First-principles data

Q: What does PBEsol ΔSCF on r²SCAN+rVV10 geometries give for a surface Ru atom (bonded to 9 Ru, and to Cl of the adsorbate; level with the adsorbate-free surface's top heavy atom; one of 9 alike) beside reacted PCl3 (split into P (on Ru) and 3 × Cl (on Ru)) on clean (0001) surface of ruthenium (surface concentration Γ = 0.99 nm⁻²) (remark: its lab check passed, but had no case like this; other products may be lower)?
A: The BE(Ru 3d5/2) relative to the Fermi edge with single-line experimental calibration is 279.81 eV and the Ru 3d5/2 binding energy shift relative to the substrate peak is -0.18 eV.